crystal; symmetry; case; functional; result
MoPtO4; I41md; -; r²SCAN; electronic density of states near the Fermi level (within about 0.4 eV) 0.551 states/eV per atom
Rb2AuI; P4/mmm; -; WC; calculated minimum direct energy gap 2.263 eV
CaYLiS3; C2/m; -; HSE; ΔHf -2.12 eV/atom
Ga5Al3Sb4As4; Amm2; -1.5% uniaxial strain parallel to [100]; PET-OMat-S (machine-learned potential); "energy difference ΔE with respect to the unstrained lattice 1.633 meV/atom; σ_uniaxial (tensile > 0) -1.320 GPa"